DFT results

La3PtNTe (space group P21/m)
functional: r²SCAN+rVV10
theoretical band gap Eg: 0.00 eV

lanthanum phosphide (LaP₇) (space group P2₁/c)
functional: HSE06 hybrid DFT
theoretical band gap Eg: 1.44 eV

Hf2Ni2InSb (space group I-42d)
functional: HSE06 hybrid DFT
theoretical band gap Eg: 0.45 eV

C₁₃H₁₆BNO₂ (space group C2/c)
functional: r²SCAN+rVV10
theoretical band gap Eg: 3.90 eV

Sc4ZrP5 (space group Immm)
functional: r2SCAN meta-GGA
theoretical band gap Eg: 0.00 eV

Ca-La-Co compound CaLa₆Co₂ (space group Immm)
functional: r2SCAN meta-GGA
theoretical band gap Eg: 0.00 eV

strontium cadmium platinum oxide (Sr₃CdPtO₆) (space group R-3c)
functional: HSE06 hybrid DFT
theoretical band gap Eg: 3.74 eV

Fe-Rh-Pd compound Fe₃Rh₂Pd (space group P4/mmm)
functional: r2SCAN meta-GGA
theoretical band gap Eg: 0.00 eV

Na5Li3Br8 (space group R-3m)
functional: HSE06 hybrid DFT
theoretical band gap Eg: 5.60 eV

potassium iron oxide (K₃Fe₂O₄) (space group Fdd2)
functional: HSE06 hybrid DFT
theoretical band gap Eg: 2.35 eV

LaFe2GeN (space group Cmcm)
functional: HSE06 hybrid DFT
theoretical band gap Eg: 0.00 eV

barium calcium manganese nitride (Ba₃Ca₃Mn₂N₈) (space group P2₁2₁2₁)
functional: HSE06 hybrid DFT
theoretical band gap Eg: 1.26 eV

cesium rubidium zinc hydride (CsRb₂ZnH₅) (space group I4/mcm)
functional: HSE06 hybrid DFT
theoretical band gap Eg: 3.88 eV

C₁₈H₁₂ClN₂O₂Rh (space group P-1)
functional: HSE06 hybrid DFT
theoretical band gap Eg: 2.69 eV

RbH₂SeI (space group Pmma)
functional: HSE06 hybrid DFT
theoretical band gap Eg: 4.56 eV

strontium manganese indium telluride (Sr₂MnInTe₅) (space group Cmc2₁)
functional: HSE06 hybrid DFT
theoretical band gap Eg: 0.00 eV

silver manganese chloride (AgMn₂Cl₆) (space group P-31m)
functional: HSE06 hybrid DFT
theoretical band gap Eg: 0.00 eV

barium zinc neptunium sulfide (Ba₂ZnNpS₅) (space group Cmc2₁)
functional: r²SCAN+rVV10
theoretical band gap Eg: 1.19 eV

cesium thallium mercury bromide (CsTlHgBr₆) (space group P312)
functional: HSE06 hybrid DFT
theoretical band gap Eg: 2.54 eV

Sc5Co4Ga (space group P4/mmm)
functional: r2SCAN meta-GGA
theoretical band gap Eg: 0.00 eV

sodium samarium erbium telluride (Na₃SmEr₂Te₆) (space group C2/m)
functional: HSE06 hybrid DFT
remark: 4f levels left out
theoretical band gap Eg: 1.77 eV

Ce-Au-Pb compound CeAuPb (space group P6₃/mmc)
functional: HSE06 hybrid DFT
theoretical band gap Eg: 0.00 eV

NaLiMoBr6 (space group P-31c)
functional: HSE06 hybrid DFT
theoretical band gap Eg: 0.90 eV

sodium actinium gold phosphide (NaAcAu₂P₂) (space group P-3m1)
functional: HSE06 hybrid DFT
theoretical band gap Eg: 0.00 eV

Sc-Ag-Ga compound Sc₂Ag₃Ga₂ (space group Cmmm)
functional: r2SCAN meta-GGA
theoretical band gap Eg: 0.00 eV

K3La2InS6 (space group C2/m)
functional: HSE06 hybrid DFT
theoretical band gap Eg: 2.94 eV

cesium protactinium neptunium selenide (Cs₂Pa₂NpSe₆) (space group C2/m)
functional: HSE06 hybrid DFT
theoretical band gap Eg: 0.00 eV

BaZnAl (space group P-6m2)
functional: r2SCAN meta-GGA
theoretical band gap Eg: 0.00 eV

C₂H₂Cs₂N₁₀ (space group P2₁2₁2₁)
functional: HSE06 hybrid DFT
theoretical band gap Eg: 5.40 eV

scandium zirconium ruthenium boride (Sc₂ZrRu₅B₂) (space group P4/mbm)
functional: r2SCAN meta-GGA
theoretical band gap Eg: 0.00 eV

BiSAt (space group P2₁/m)
functional: r²SCAN+rVV10
theoretical band gap Eg: 1.59 eV

Ba2PuO2(PO4)2 (space group C2/m)
functional: HSE06 hybrid DFT
theoretical band gap Eg: 3.09 eV